First-principles data

## trigonal LaScNi₂Sn₂ [P-3m1]
SOGGA results
DOS within ~0.2 eV of E_F: 0.489 states/eV per atom

## tetragonal Mo₂RuRh₃Si₂ [I4mm]
PBEsol results
DOS within ~0.2 eV of E_F: 0.483 states/eV per atom

## orthorhombic Zr₂AuB₂ [Cmmm], on the lattice of Ti2AuB2
HISS results
DOS within ~0.2 eV of E_F: 0.245 states/eV per atom

## SrPdCuGe2 [I-4m2], at 16 GPa
SG4 results
DOS within ~0.2 eV of E_F: 0.449 states/eV per atom

## V6RhNi [Pm-3]
PBEsol results
DOS within ~0.2 eV of E_F: 1.013 states/eV per atom
Hill shear modulus: 106.6 GPa
polycrystalline Young's modulus (Hill): 276.5 GPa
elastic stiffness c11: 411.3 GPa
elastic stiffness c12: 134.7 GPa
elastic stiffness c44: 89.47 GPa

## monoclinic Y₂Fe₂CSi₂ [C2/m], at 3 GPa
PBEsol results
DOS within ~0.2 eV of E_F: 0.461 states/eV per atom

## MgTaAu2 [I4/mmm]
r2SCAN results
DOS within ~0.2 eV of E_F: 0.491 states/eV per atom
average v_F: 5.096 10⁵ m/s
orientationally averaged unscreened plasma frequency: 4.832 eV
ħω_p,ab: 4.830 eV
Drude plasma energy ħω_p along the c axis: 4.839 eV
orientationally averaged ρλ figure of merit: 12.25 10⁻¹⁶ Ω m²

## trigonal TiMoSi₃C₅ [P3m1], -1% biaxial strain in the (0001) plane
MS2 results
DOS within ~0.2 eV of E_F: 0.305 states/eV per atom